Simulation summary

Task: estimate the transition-state theory on HSE06-D3(BJ)//r²SCAN+rVV10 result for the reaction O-SiI3* + NH3 → O-SiI2(NH2)* + HI (co-reactant's ligand exchange; following O-H* + SiI4 → O-SiI3* + HI; the grafted Si is bonded to one O of the surface) on α-cristobalite SiO₂(101) at a hydroxyl coverage of 4.9 nm⁻² (one OH per silanol Si) (1.63 nm² supercell) (remark: r2SCAN+rVV10 missed its lab check on barriers).
Answer: log10(k_f/s⁻¹) at 300 °C starting from the adsorbed pre-reaction complex 8.7 and log10(k_f/s⁻¹) at 400 °C starting from the adsorbed pre-reaction complex 9.6

Task: estimate the transition-state theory on r²SCAN+rVV10 result for the etch step (*N)SiF3 + HCl(g) → *NH + SiClF3(g) (HCl breaking the last Si-N back bond; once the site has reacted with 2 HF) on OH/NH-terminated β-Si₃N₄(0001) (6.0 OH/nm², 6.0 NH/nm²) (1.50 nm² surface cell) (remark: this method missed its lab check on barriers; a higher saddle may lie on the way; a proton is already shared or passed in the adsorbed state; other bonds change too; the reference surface relaxed to a lower form; the surface is metastable, as it has a lower form).
Answer: log₁₀[k(25 °C)/s⁻¹] for reaction from the adsorbed complex -10.4, log₁₀[k(250 °C)/s⁻¹] for reaction from the adsorbed complex -0.4 and log₁₀[k(600 °C)/s⁻¹] for reaction from the adsorbed complex 5.0

Q: What does transition-state theory on HSE06-D3(BJ)//r²SCAN+rVV10 give for the etch step (*Si)(*SiH)2SiF + HF(g) + NH3(g) → (*SiH)2SiF2 + *SiH + NH3(g) (HF breaking the Si-Si back bond, with NH3 as the proton's relay) on hydrogen-terminated silicon (110) with one Si-H bond per top-layer atom (1.25 nm² surface cell) (remark: r2SCAN+rVV10 missed its lab check on barriers; the saddle may be that of another motion; this method's largest rise lies between other states)?
A: The log₁₀[k(25 °C)/s⁻¹] for reaction from the adsorbed complex is -9.8, the log₁₀[k(250 °C)/s⁻¹] for reaction from the adsorbed complex is -1.0 and the log₁₀[k(600 °C)/s⁻¹] for reaction from the adsorbed complex is 3.6.